Computed values

DFT-r2SCAN predicts that Sr2Lu2O5 (Pbam) has a volume of 14.9 Å³/atom. DFT-r2SCAN predicts that trigonal Sc₂LaN₃ (P-3) has a volume of 14.1 Å³/atom. DFT-r2SCAN predicts that orthorhombic Au₅Pt₄P (Amm2) has a volume of 16.4 Å³/atom. DFT-r2SCAN gives triclinic AlHfO₅B (P-1) a volume of 9.7 Å³/atom. DFT-r2SCAN gives SrZr3CS5 (P2/m) a volume of 20.8 Å³/atom. r²SCAN+U predicts that orthorhombic Fe₉F₃₁ (Amm2) has a volume of 14.0 Å³/atom. DFT-r2SCAN predicts that cubic Be₂ScB₁₂ (Fm-3m) has a volume of 7.1 Å³/atom. DFT-r2SCAN gives Zn2Ga3Ge5 (P-1) a volume of 19.9 Å³/atom. DFT-r2SCAN gives triclinic Ga₂ZnSrS₅ (P1) a volume of 23.4 Å³/atom. DFT-r2SCAN predicts that hexagonal Ti₂ZnBaN₄ (P6₁22) has a volume of 16.8 Å³/atom. DFT-r2SCAN gives orthorhombic Hf₂MnCaSe₆ (Fdd2) a volume of 25.7 Å³/atom. DFT-r2SCAN predicts that monoclinic Ti₅Na₂Se₈ (Cm) has a volume of 21.0 Å³/atom. DFT-r2SCAN gives tetragonal MoBa₂N₂ (I4/m) a volume of 23.4 Å³/atom. rev-vdW-DF2 gives HfTe2 (R-3m) a volume of 31.0 Å³/atom. DFT-r2SCAN gives hexagonal Mo₉V₄N₁₄ (P6₃/m) a volume of 9.8 Å³/atom. DFT-r2SCAN predicts that orthorhombic CoReNb₂B₃ (Cmcm) has a volume of 10.6 Å³/atom. r²SCAN+rVV10 predicts that trigonal V₅Se₆ (P-31m) has a volume of 18.8 Å³/atom. DFT-r2SCAN predicts that trigonal Ir₃Ga₂ScFe₆O₁₈ (P-31m) has a volume of 10.8 Å³/atom. DFT-r2SCAN gives Cu4MoO5 (P4mm) (no spin) a volume of 15.6 Å³/atom. DFT-r2SCAN gives triclinic SnMo₂SrAs₆ (P-1) a volume of 21.5 Å³/atom. DFT-r2SCAN predicts that monoclinic CuY₃O₅ (P2₁/m) has a volume of 14.2 Å³/atom. r²SCAN+rVV10 gives monoclinic silicon monoselenide (P2₁/c) a volume of 24.5 Å³/atom. r²SCAN+rVV10 gives trigonal TiInMn₂Te₅ (P3) a volume of 31.3 Å³/atom. DFT-r2SCAN predicts that tetragonal RhFe₂Ta (P4/mmm) has a volume of 13.7 Å³/atom.